Computed values

According to r2SCAN+rVV10, the (100) WCo2Pt surface in #119 (5.5 Å thick film) has a mean density of states in a window of roughly ±0.2 eV centred on E_F of 0.804 states/eV per atom, a near-E_F spin polarization of -21.10 % and a largest atomic spin magnetic moment of 1.958 μ_B.

At the HSE level, a (010) film of RbAg2Cl3 (~8 Å thick, indexed on the ordered crystal's axes, outermost Ag replaced by Na) shows a valence band maximum below the vacuum level of 6.42 eV.